With PET-OMat-S (machine-learned potential), we obtain for a Fe5Co6Al(001) slab in Immm, No. 71 (film 6.0 angstroms in thickness) a surface energy γ of 2.47 J m-2.
Calculations on a CaY2O2(100) slab in I4/mmm, No. 139 (film 5.8 angstroms in thickness) with r2SCAN meta-GGA yield a surface energy γ of 0.83 J m-2.
Calculations on the (11-20) surface of CaCu2S2 in P-3m1 (7.7 Å film) with r2SCAN meta-GGA yield a surface energy γ of 0.66 J m-2.
Calculations on a (001) slab of lutetium(III) telluride (Lu2Te3) in Fddd, No. 70 (film 6.3 angstroms in thickness) with r2SCAN meta-GGA yield a surface energy γ of 0.46 J m-2.
Calculations on a Pt5Cu6Zn(001) slab in Immm, No. 71 (film 17.1 angstroms in thickness) with vdW-DF3-opt2 (remark: doubtful: it includes the strain energy of another functional's geometry) yield a surface energy γ of 2.04 J m-2.
With DFT (PBEsol), we obtain for a LaAsP(010) slab in P21/c, No. 14 (film 13.4 angstroms in thickness) a surface energy γ of 0.83 J m-2.
Calculations on a BaCrS3(10-10) slab in P63/mmc, No. 194 (film 5.7 angstroms in thickness) with DFT (PBEsol) yield a surface energy γ of 0.33 J m-2.
Calculations on a (001) slab of lanthanum vanadate (LaVO4) in I41/a, No. 88 (film 11.9 angstroms in thickness) with r2SCAN meta-GGA yield a surface energy γ of 0.73 J m-2.
With HSE06 hybrid DFT, we obtain for the (11-20) surface of FeIr2 in P-3m1 (6.7 Å film) (remark: doubtful: it includes the strain energy of another functional's geometry) a surface energy γ of 2.75 J m-2.
With r2SCAN meta-GGA, we obtain for a Ni2CuSn4(0001) slab in R-3m, No. 166 (film 8.6 angstroms in thickness) a surface energy γ of 0.89 J m-2.
With HSE06 hybrid DFT, we obtain for a (010) slab of lithium metazirconate (Li2ZrO3) in Cmmm, No. 65 (film 4.7 angstroms in thickness) a surface energy γ of 0.62 J m-2.
With PBEsol+D3(BJ), we obtain for a tetragonal potassium tetrahydroborate(100) slab (film 9.3 angstroms in thickness) (remark: doubtful: it includes the strain energy of another functional's geometry) a surface energy γ of 0.36 J m-2.